Simulation summary

Q: What does WC give for the point defect Ir(Rh) in B2 rhodium aluminide (Pm3̄m, #221) (1 in 16)?
A: The density of states within about 0.4 eV of the Fermi level is 0.302 states/eV per atom.

Task: estimate the DFT-PBEsol result for Ir₃WO₈ (R3̄, #148).
Answer: density of states within about 0.4 eV of the Fermi level 0.320 states/eV per atom

Task: estimate the DFT-PBEsol result for a neutral Fe-on-Ta antisite in TaFe2 (Fd-3m) (24-atom cell).
Answer: density of states within about 0.4 eV of the Fermi level 1.239 states/eV per atom, spin polarisation near the Fermi level -13.38 % and largest spin moment on one atom 2.359 μB

Q: What does DFT-PBE give for an ultrathin sheet of SnTaSe₄?
A: The density of states within about 0.4 eV of the Fermi level is 0.339 states/eV per atom.

Task: estimate the optB86b-vdW result for ordered W₀.₅Mo₀.₅GeSi (P4mm, #99).
Answer: density of states within about 0.4 eV of the Fermi level 0.191 states/eV per atom

Q: What does DFT-PBEsol give for Sn2Ge5Si (R3m) (remark: doubtful)?
A: The density of states within about 0.4 eV of the Fermi level is 0.136 states/eV per atom.

Task: estimate the DFT-PBE result for the neutral point defect V(Ti) in Ti₃ScN₄ (Pm3̄m, #221) (32-atom cell).
Answer: density of states within about 0.4 eV of the Fermi level 0.322 states/eV per atom

Task: estimate the WC result for Nb₅HfN₆ (P6̄m2, #187).
Answer: density of states within about 0.4 eV of the Fermi level 0.242 states/eV per atom

Task: estimate the DFT (r2SCAN) result for TaSe₄ (P4/mcc, #124).
Answer: density of states within about 0.4 eV of the Fermi level 0.248 states/eV per atom

Task: estimate the vdW-DF2 result for Li substituting for Ag in L11 PtAg (R-3m) (25% Li).
Answer: density of states within about 0.4 eV of the Fermi level 0.411 states/eV per atom

Q: What does rev-vdW-DF2 give for Pt₃SeS₅ (P3m1, #156)?
A: The density of states within about 0.4 eV of the Fermi level is 0.135 states/eV per atom.

Q: What does DFT-PBE give for As substituting for Ge in SnGe (F-43m) (12.5% As) (remark: doubtful)?
A: The density of states within about 0.4 eV of the Fermi level is 0.172 states/eV per atom.

Task: estimate the DFT (r2SCAN) result for VTi₂ZrHfN₅ (Imm2, #44).
Answer: density of states within about 0.4 eV of the Fermi level 0.418 states/eV per atom, spin polarisation near the Fermi level 10.76 % and largest spin moment on one atom 1.404 μB

Q: What does DFT-PBE give for NiFeB₂ (Pmc2₁, #26)?
A: The density of states within about 0.4 eV of the Fermi level is 0.401 states/eV per atom.

Q: What does PW91 give for A15 SnV₃ (remark: doubtful)?
A: The density of states within about 0.4 eV of the Fermi level is 1.214 states/eV per atom.

Task: estimate the DFT-PBE result for the point defect Au(Cu) in Cu₂LaGe₂ (I4/mmm, #139) (1 in 10).
Answer: density of states within about 0.4 eV of the Fermi level 0.285 states/eV per atom

Q: What does PBE+rVV10L give for the point defect As(Te) in ordered PtSSe₀.₅Te₀.₅ (Pm, #6) (25% As)?
A: The density of states within about 0.4 eV of the Fermi level is 0.222 states/eV per atom.

Q: What does DFT-PBE give for an ultrathin sheet of zirconium(IV) telluride?
A: The density of states within about 0.4 eV of the Fermi level is 0.307 states/eV per atom.

Q: What does DFT-PBEsol give for CuZnS4 (P21/c)?
A: The density of states within about 0.4 eV of the Fermi level is 0.340 states/eV per atom, the shear modulus (Hill average) is 44.80 GPa, the Young's modulus (Hill average) is 115.6 GPa, the highest zone-centre vibration of the computed cell is 487.0 cm⁻¹, the Poisson's ratio (Hill average) is 0.290 and the longitudinal speed of sound in a polycrystal is 5.873 km/s.

Task: estimate the RPBE result for PtPdGe (Pm, #6).
Answer: density of states within about 0.4 eV of the Fermi level 0.227 states/eV per atom

Q: What does revPBE give for MoW₂TaS₈ (Pmm2, #25)?
A: The density of states within about 0.4 eV of the Fermi level is 0.208 states/eV per atom.

Q: What does DFT-PBEsol give for Ir substituting for Pt in Pt2Si (I4/mmm) (1 in 16) (remark: doubtful)?
A: The density of states within about 0.4 eV of the Fermi level is 0.331 states/eV per atom.

Q: What does r²SCAN+D3(BJ) give for the neutral point defect V(Na) in NaAu₂ (Fd3̄m, #227) (24-atom cell)?
A: The density of states within about 0.4 eV of the Fermi level is 0.248 states/eV per atom.

Q: What does PBE+D3(BJ) give for a neutral Ti interstitial in TiSnTaS6 (P3m1) (36-atom cell)?
A: The density of states within about 0.4 eV of the Fermi level is 0.453 states/eV per atom.

Q: What does vdW-DF-cx give for Sb substituting for Ge in Ti4Si3Ge (Fmmm) (1 in 4)?
A: The density of states within about 0.4 eV of the Fermi level is 0.645 states/eV per atom.

Task: estimate the r²SCAN+rVV10 result for B substituting for C in Hf2ZrCN (R3m) (25% B).
Answer: density of states within about 0.4 eV of the Fermi level 0.481 states/eV per atom

Task: estimate the DFT (r2SCAN) result for the neutral point defect Si(Pd) in PdRuSi₄ (R3̄m, #166) (24-atom cell).
Answer: density of states within about 0.4 eV of the Fermi level 0.328 states/eV per atom

Q: What does DFT-PBEsol give for the point defect Ti(Ta) in AlCrTaC (P3̄m1, #164) (25% Ti) (remark: doubtful: the average over energy may be far from the value at the Fermi level itself, and can even change the other way)?
A: The density of states within about 0.4 eV of the Fermi level is 0.566 states/eV per atom.

Task: estimate the DFT-PBE result for φ-AgIn2 (I4/mcm).
Answer: density of states within about 0.4 eV of the Fermi level 0.385 states/eV per atom

Task: estimate the DFT-PBEsol result for HgCaGeSb₂ (P6̄m2, #187).
Answer: density of states within about 0.4 eV of the Fermi level 0.501 states/eV per atom

Q: What does PBE+D3(BJ) give for the point defect Re(Mo) in MoTaS₄ (P6̄m2, #187) (under -1.2% of biaxial strain in the (0001) plane, 1 in 4)?
A: The density of states within about 0.4 eV of the Fermi level is 0.407 states/eV per atom.

Q: What does rev-vdW-DF2 give for YTiSi (P4/nmm)?
A: The density of states within about 0.4 eV of the Fermi level is 1.071 states/eV per atom.